Simulation summary

At the PBE0-D3(BJ)//ωB97X-D3(BJ) level, the reaction VBr2(g) + e⁻ → VBr⁺(g) + Br(g) + 2e⁻ (remark: not checked against measurements) shows a thermodynamic threshold (T = 0 K) of 11.50 eV.
At the PBE0-D3(BJ)/SMD//B3LYP-D4 level, the oxidative attack of HO2⁻ on the Si–Si bond of the SiH2(OH)–Si(OH)3 cluster model of Si in water (3 further explicit waters, etchant at 1 mol/L, multistep oxidation) (remark: this method missed its lab check) shows a free energy of the pre-reaction complex with respect to the isolated reactants at 25 °C of -24.5 kJ/mol, a ΔG_TS1 referenced to the separate reactants (Si–O bond making and H transfer, T = 25 °C) of 0.3 kJ/mol, a free energy of the adduct intermediate relative to the isolated reactants at 25 °C of -13.1 kJ/mol, a free energy of the second transition state (Si–O bond forming, Si–Si and O–O bonds breaking, hydrogen transfer) with respect to the isolated reactants at 25 °C of 11.5 kJ/mol and a ΔG of the product complex vs. separated reactants (25 °C) of -582.2 kJ/mol.
At the LAK on r2SCAN geometries level, an O atom (bonded to 1 In and 2 Ga; to 1 In and 3 Ga without the defect; 3.46 Å from the defect) at an O vacancy (charge 0; the missing O was bonded to 3 In and 1 Zn; nearest metals In at 1.4 Å, In at 2.0 Å, In at 2.7 Å, Zn at 2.7 Å and Ga at 3.1 Å) in amorphous InGaZnO4 generated with a cooling rate of 3 K/ps (remark: such values missed their lab check; a learned potential made the glass; it may ionize in a larger cell) shows a ¹⁷O quadrupolar coupling constant C_Q of 4.80 MHz.
According to LDA, wurtzite GaN containing 20.8 at.% scandium relative to total cations (stress-free, one quasi-random Ga38Sc10N48 cell) (remark: the same calculation in r2SCAN+rVV10 missed its lab check) has a basal-plane high-frequency permittivity ε∞,11, 3 ∥ c of 5.99 and a high-frequency relative permittivity ε∞ along c of 6.15.